DFT results

[r2SCAN-D4//ωB97X-D3(BJ)] gaseous Fe(allyl)2⁻, quartet, anion of: bis(allyl)iron (remark: a ground state's spin is unsure): doublet-state electronic energy with respect to the quartet state = -0.16 eV
[r2SCAN-D4//ωB97X-D3(BJ)] gaseous ReCl3⁺, quartet, cation of: rhenium trichloride (remark: the doublet is spin-contaminated, so the true gap may differ much): doublet-state electronic energy with respect to the quartet state = 0.41 eV
[PBE0-D3(BJ)//ωB97X-D3(BJ)] gaseous Mo(OH)2⁺, quartet, cation of: dihydroxomolybdenum (remark: the doublet is spin-contaminated, so the true gap may differ much): doublet-state electronic energy with respect to the quartet state = 0.57 eV
[PBE0-D3(BJ)//ωB97X-D3(BJ)] gaseous RhS2, name: rhodium disulfide (remark: the doublet is spin-contaminated, so the true gap may differ much; a ground state's spin is unsure; a species has a lower, rearranged form): doublet-state electronic energy with respect to the quartet state = 0.04 eV
[PBE0-D3(BJ)//ωB97X-D3(BJ)] gaseous Co(MeCp)H, name: hydrido(methylcyclopentadienyl)cobalt (remark: the doublet is spin-contaminated, so the true gap may differ much): doublet-state electronic energy with respect to the quartet state = 0.66 eV
[B2GP-PLYP-D3(BJ)//ωB97X-D3(BJ)] gaseous MnMe(CO)4⁺, quartet, cation of: tetracarbonyl(methyl)manganese (remark: a ground state's spin is unsure): doublet-state electronic energy with respect to the quartet state = -0.15 eV, sextet–quartet electronic energy gap, E(sextet) − E(quartet) = 0.01 eV
[PBE0-D3(BJ)//ωB97X-D3(BJ)] gaseous IrFCl3, name: trichlorofluoroiridium: doublet-state electronic energy with respect to the quartet state = 0.58 eV
[ωB97M-V//ωB97X-D3(BJ)] gaseous Mo(EtCp)(NO)⁻, quartet, anion of: (ethylcyclopentadienyl)(nitrosyl)molybdenum (remark: the doublet is spin-contaminated, so the true gap may differ much): doublet-state electronic energy with respect to the quartet state = 0.41 eV
[ωB97M-V//ωB97X-D3(BJ)] gaseous CoOF⁺, quartet, cation of: fluorooxocobalt (remark: the doublet is spin-contaminated, so the true gap may differ much; a ground state's spin is unsure; spin-contaminated): doublet-state electronic energy with respect to the quartet state = 0.05 eV
[ωB97M-V//ωB97X-D3(BJ)] gaseous MoHF3⁻, quartet, anion of: trifluorohydridomolybdenum: doublet-state electronic energy with respect to the quartet state = 0.24 eV
[ωB97M-V//ωB97X-D3(BJ)] gaseous Ir(acac)⁻, quartet, anion of: (acetylacetonato)iridium (remark: a ground state's spin is unsure): doublet-state electronic energy with respect to the quartet state = 0.14 eV
[B2GP-PLYP-D3(BJ)//ωB97X-D3(BJ)] gaseous TaCl⁺, quartet, cation of: tantalum monochloride (remark: the doublet is spin-contaminated, so the true gap may differ much): doublet-state electronic energy with respect to the quartet state = 0.31 eV
[PBE0-D3(BJ)//ωB97X-D3(BJ)] gaseous Ru(NH2)2⁻, quartet, anion of: diamidoruthenium (remark: a structure keeps a stray imaginary mode): doublet-state electronic energy with respect to the quartet state = 0.26 eV
[ωB97M-V//ωB97X-D3(BJ)] gaseous MoCl3(OMe)⁻, quartet, anion of: trichloro(methoxo)molybdenum (remark: the doublet is spin-contaminated, so the true gap may differ much): doublet-state electronic energy with respect to the quartet state = 0.48 eV
[PBE0-D3(BJ)//ωB97X-D3(BJ)] gaseous Ru(CNMe)⁺, quartet, cation of: (methyl isocyanide)ruthenium (remark: the doublet is spin-contaminated, so the true gap may differ much): doublet-state electronic energy with respect to the quartet state = 0.50 eV
[r2SCAN-D4//ωB97X-D3(BJ)] gaseous ZrCp2⁻, quartet, anion of: bis(cyclopentadienyl)zirconium: doublet-state electronic energy with respect to the quartet state = 0.35 eV